4H-carborundum in P6_3mc, F(C)-Va(C) pair, 4H polytype, -1 charge state, C site with 4 Si neighbors at 1.89 Å
functional: DFT-r2SCAN
remark: such values missed their lab check
C 1s binding-energy shift from the defect-free crystal in the initial-state approximation (average of 2 atoms 2.3 Å from the defect center): -0.49 eV
ΔEB(C 1s) w.r.t. perfect bulk (initial-state approx., 1 atom, 3.1 Å from defect center): -0.58 eV
ΔEB(C 1s) w.r.t. perfect bulk (initial-state approx., 1 atom, 3.6 Å from defect center): -0.59 eV
C 1s binding energy shift from the defect-free crystal in the initial-state approximation, for one atom 3.9 Å from the defect centre (lower value of 2 site types at this distance): -0.41 eV
C 1s BE(defective) − BE(pristine), initial state only, single atom, higher-valued of 2 kinds of site at 3.9 Å from the defect centre: -0.34 eV
ΔEB(C 1s) w.r.t. perfect bulk (initial-state approx., 1 atom, 4.3 Å from defect center): -0.16 eV

diamond (carbon), Ge(C), charge state 0
functional: DFT-r2SCAN
remark: such values missed their lab check
C 1s binding-energy shift from the defect-free crystal in the initial-state approximation (average of 4 atoms 1.8 Å from the defect center): -1.05 eV
C 1s binding-energy shift from the defect-free crystal in the initial-state approximation (average of 11 atoms 2.6 Å from the defect center): 0.07 eV
C 1s binding-energy shift from the defect-free crystal in the initial-state approximation (average of 4 atoms 3.0 Å from the defect center): 0.11 eV